Calculated properties

With r²SCAN+rVV10, we obtain for NaTlInCl6 (space group P-31c) an electron occupation of the 3p subshell per chlorine atom of 5.4 and a band center ε_3p − E$_{VBM}$ of occupied Cl states of -2.77 eV.
With r²SCAN+rVV10, we obtain for FrNa$_{2}$SbS$_{4}$ (space group I$\bar{4}$2m) an electron occupation of the 5s subshell per antimony atom of 1.3, a band center ε_5s − E$_{VBM}$ of occupied Sb states of -10.14 eV, an electron occupation of the 5p subshell per antimony atom of 2.5, an electron occupation of the 3p subshell per sulfur atom of 4.9 and a band center ε_3p − E$_{VBM}$ of occupied S states of -1.16 eV.
With r2SCAN, we obtain for ZrFe$_{2}$P$_{2}$ (space group I4/mmm) an electron occupation of the 4d subshell per zirconium atom of 3.2, a DOS-weighted average of E − E$_{F}$ over occupied Zr 4d states of -3.36 eV, an electron occupation of the 3d subshell per iron atom of 7.1, a DOS-weighted average of E − E$_{F}$ over occupied Fe 3d states of -2.31 eV, an electron occupation of the 3p subshell per phosphorus atom of 3.5 and a DOS-weighted average of E − E$_{F}$ over occupied P 3p states of -5.82 eV.
Calculations on LaPdAgAu (space group R3m) with r2SCAN yield an electron occupation of the 4d subshell per silver atom of 9.8, a DOS-weighted average of E − E$_{F}$ over occupied Ag 4d states of -4.65 eV, an electron occupation of the 5d subshell per gold atom of 9.6 and a DOS-weighted average of E − E$_{F}$ over occupied Au 5d states of -4.69 eV.
Calculations on potassium chlorosulfonate (space group Pnma) with r2SCAN yield an electron occupation of the 2p subshell per oxygen atom of 4.8 and a band center ε_2p − E$_{VBM}$ of occupied O states of -2.54 eV.
With r2SCAN, we obtain for DyPtGe (space group Pnma) an electron occupation of the 4p subshell per germanium atom of 3.0 and a DOS-weighted average of E − E$_{F}$ over occupied Ge 4p states of -3.32 eV.
With r2SCAN, we obtain for Pa(SO$_{4}$)$_{2}$Cl (space group P$\bar{3}$m1) an electron occupation of the 3p subshell per chlorine atom of 5.2, a band center ε_3p − E$_{VBM}$ of occupied Cl states of -1.12 eV, an electron occupation of the 2p subshell per oxygen atom of 4.7 and a band center ε_2p − E$_{VBM}$ of occupied O states of -3.17 eV.
Calculations on Ta$_{3}$Te$_{2}$Se$_{4}$ (space group P3m1) with r²SCAN+rVV10 yield an electron occupation of the 4p subshell per selenium atom of 4.4 and a DOS-weighted average of E − E$_{F}$ over occupied Se 4p states of -3.21 eV.
With r2SCAN, we obtain for V$_{8}$Al$_{3}$ (space group C2/m) an electron occupation of the 3d subshell per vanadium atom of 4.0, a DOS-weighted average of E − E$_{F}$ over occupied V 3d states of -1.49 eV, an electron occupation of the 3p subshell per aluminum atom of 2.5 and a DOS-weighted average of E − E$_{F}$ over occupied Al 3p states of -3.32 eV.
With r²SCAN+rVV10, we obtain for Sb$_{3}$Br$_{2}$F$_{16}$ (space group C2/c) an electron occupation of the 2p subshell per fluorine atom of 5.6 and a band center ε_2p − E$_{VBM}$ of occupied F states of -3.67 eV.
Calculations on Ni2HfSi (space group P63/mmc) with r2SCAN yield an electron occupation of the 3d subshell per nickel atom of 8.8, a DOS-weighted average of E − E$_{F}$ over occupied Ni 3d states of -2.70 eV, an electron occupation of the 5d subshell per hafnium atom of 3.1, a DOS-weighted average of E − E$_{F}$ over occupied Hf 5d states of -3.10 eV, an electron occupation of the 3p subshell per silicon atom of 3.2 and a DOS-weighted average of E − E$_{F}$ over occupied Si 3p states of -4.20 eV.
With r2SCAN, we obtain for Zr$_{2}$Ti$_{2}$BiAs (space group I4mm) an electron occupation of the 4d subshell per zirconium atom of 3.2, a DOS-weighted average of E − E$_{F}$ over occupied Zr 4d states of -2.18 eV, an electron occupation of the 3d subshell per titanium atom of 3.0, a DOS-weighted average of E − E$_{F}$ over occupied Ti 3d states of -1.48 eV, an electron occupation of the 6s subshell per bismuth atom of 1.5 and a DOS-weighted average of E − E$_{F}$ over occupied Bi 6s states of -12.17 eV.